compound; symmetry; case; theory; remark; magnetization M [μB/atom]
MgCd2Cu2O5; Cm; -; HISS; not the ground state; 0.2
PtCo3Ni; R3m; +1.5% [010] uniaxial strain, lateral dimensions fixed; PBEsol; -; 1.2
Fe3Co2PtNi6; Pm; -; WC; -; 1.2
CoFeBi2O8; Cmmm; -; HSE06; -; 0.4
Sc3FeS6; R-3; -; HSE06; doubtful: the run may have ended in a false, metastable or unconverged electronic or spin state; 0.4
L12 TiCo3; -; +1.5% [111] uniaxial strain, lateral dimensions fixed; PBEsol+SOC; -; 0.6
Magnéli phase V9O17; -; -; r2SCAN; -; 0.4
Mn2MoN; R3m; -; HISS; -; 1.4
MnPtGa2; P4/mmm; -; LDA; not the ground state; 0.5
YInMn2O7; Imma; -; r2SCAN; -; 0.5
Zr4TiCrN6; C2/m; -; HSE06; -; 0.2
NpSn3; P4/mmm; +1.5% biaxial strain parallel to (100); r2SCAN; -; 0.0
Co6PtPd; P4/mmm; -; PBEsol+SOC; -; 1.4
Sr2CaCoS6; P21/c; with the lattice vectors of Sr2CaIrS6; PBEsol; -; 0.1
MnPtNi2; P4/mmm; -; PBEsol+SOC; -; 1.1
LaCo; P63/mmc; +1% biaxial strain parallel to (0001); LDA; doubtful; 0.2
Na2LiFeH6; P-3m1; -; WC; -; 0.1
C15 UAl2; -; uniaxial strain ε = +1.6% along [001]; r2SCAN+SOC; -; 0.9
wolframite-type NiMoO4; -; at a pressure of 20 GPa; PBEsol+SOC; -; 0.3
LaRu2FeO6; R3; (0001) biaxial strain, ε∥ = +2.4%, ε⊥ = 0; PBEsol; doubtful: the cell isn't fully relaxed; 0.3
GdAuAl4Ge2; R-3m; -; HSE06; -; 0.9
Fe8Pt6CoPd; P-1; at a pressure of 20 GPa; HSE06; -; 1.9
K3MnO4; I-42m; -; PBEsol+SOC; -; 0.2
MnCN2; P63/mmc; -; MS2; not the ground state; 1.2
CoPtPdNi5; P4/mmm; uniaxial strain ε = -1% along [110]; PBEsol; -; 0.7
Co2Ni3Pt5Cu6; P1; ordering with P1 symmetry, 41% of pairs unlike; HSE06; -; 0.5
UCo2Ge2; I4/mmm; +1.6% biaxial strain in the (001) plane; HSE06; -; 1.1
B2 FeAl; -; +0.8% biaxial strain parallel to (111); r2SCAN+SOC; doubtful: the run may have ended in a false, metastable or unconverged electronic or spin state; 0.9
Au3RuF7; Imm2; -; HSE06; -; 0.2
Li4NpO5; I4/m; -; HSE06; -; 0.1
NiBiO4; I41md; -; PBEsol; -; 0.1
Cu2ZnVS4; I-4; -; r2SCAN; -; 0.1